At the r2SCAN+rVV10 level, a 0°-aligned heterobilayer with a MoS2 bottom layer, a WS2 top layer and the stacking sequence AbA CaC (sites labeled bottom to top, uppercase for anions, layers strained to the same lattice parameter, carriers induced equally by top and bottom gates, Fermi-Dirac occupations at 300 K, frozen geometry) (remark: not checked against measurements) shows a ΔFel relative to AbA BcB stacking (nh = 3×10¹³ cm⁻²) of -0.67 meV per unit cell, a ΔFel relative to AbA BcB stacking (nh = 1×10¹³ cm⁻²) of -0.82 meV per unit cell, a ΔFel relative to AbA BcB stacking (nh = 0.3×10¹³ cm⁻²) of -0.88 meV per unit cell, an electronic free energy relative to AbA BcB stacking with no carriers of -0.91 meV per unit cell, an electronic free-energy difference ΔF from the AbA BcB configuration at 0.3×10¹³ electrons/cm² of -0.78 meV per unit cell and an electronic free-energy difference ΔF from the AbA BcB configuration at 1×10¹³ electrons/cm² of -0.47 meV per unit cell.
At the rev-vdW-DF2 with spin-orbit coupling level, a parallel bilayer of H-MoTe2 midway between AbA BcB and AbA CaC stacking (stacking written from the bottom layer up, anion sites capitalized, field-effect doping with two symmetric gates, 300 K electronic temperature, no relaxation upon doping) (remark: not checked against measurements) shows a ΔFel relative to AbA BcB stacking (nh = 3×10¹³ cm⁻²) of 22.66 meV per unit cell, a ΔFel relative to AbA BcB stacking (nh = 1×10¹³ cm⁻²) of 22.72 meV per unit cell, a ΔFel relative to AbA BcB stacking (nh = 0.3×10¹³ cm⁻²) of 22.68 meV per unit cell, an electronic free energy relative to AbA BcB stacking with no carriers of 22.64 meV per unit cell, an electronic free-energy difference ΔF from the AbA BcB configuration at 0.3×10¹³ electrons/cm² of 22.65 meV per unit cell and an electronic free-energy difference ΔF from the AbA BcB configuration at 1×10¹³ electrons/cm² of 22.64 meV per unit cell.